{"compound": "SiCl2CH3 adsorbed on the Si-terminated HfSi(210) surface (b < c < a)", "method": "rev-vdW-DF2", "shortest bond from adsorbate Si to surface Hf [Å]": 2.63, "shortest bond from adsorbate Cl to surface Hf [Å]": 2.62, "C-H bond length within the adsorbate [Å]": 1.10, "C-Si bond length within the adsorbate [Å]": 1.88, "longest Si-Cl bond length within the adsorbate [Å]": 2.32}
{"compound": "hydroxylated monoclinic HfO2(-111) (2.3 terminal OH and 2.3 bridging OH per nm²) with adsorbed SiF2", "system": "intact molecule, surface coverage 0.76 nm^-2", "method": "r2SCAN+rVV10", "shortest bond from adsorbate Si to surface Hf [Å]": 2.82, "shortest bond from adsorbate F to surface Hf [Å]": 2.46, "shortest bond from adsorbate Si to surface O [Å]": 1.76, "largest change in Si-F bond length on adsorption [Å]": 0.091}